At the transition-state theory on HSE06-D3(BJ)//r²SCAN+rVV10 level, the reaction Mo(CO)6 → Mo(CO)5* + CO at a full inhibitor layer of hexafluoroacetylacetone (enol) (bound by Hhfac + NH2* → C5HO2F6* + NH3; 1.7 per nm²) on a-Si3N4 with 4.3 NH2/nm² and 4.3 NH/nm² (supercell area 1.16 nm², p_gas = 10 Pa) (remark: not checked against measurements; its edge-sharing tetrahedra may be unusually reactive; one patch of a glass that a learned potential made; the slab has a lower form; with estimated vibrations) shows a log10 of the forward rate constant from the adsorbed state (s⁻¹) at 250 °C of -7.5. According to RPBE//rev-vdW-DF2, Si2 adsorbed on the (110) facet of Al3Ta with Al as the terminating layer (remark: the same calculation in rev-vdW-DF2 missed its lab check) has an E_f (vs. SiH4(g), H2(g)) of 0.40 eV. According to HSE06-D3(BJ)//r²SCAN+rVV10, the reaction HfCl3* → HfCl2* + Cl* (further dissociation; following HfCl4 → HfCl3* + Cl*; the grafted Hf is bonded to three O of the surface) on bare anatase TiO2(101) (1.16 nm² cell) (remark: not checked against measurements) has a reaction energy of 0.07 eV and a reaction energy for forming the product at the most favorable site found of -0.10 eV. At the harmonic transition-state theory on optB88-vdW//rev-vdW-DF2 level, dissociation of adsorbed SiBr3I into SiBr3* and I* on Si-terminated TaSi2(10-12) (remark: the same calculation in rev-vdW-DF2 missed its lab check on barriers; the surface itself rearranges) shows a log10 of the site-normalized backward rate constant in s⁻¹ at unit coverages, 300 °C of -2.1.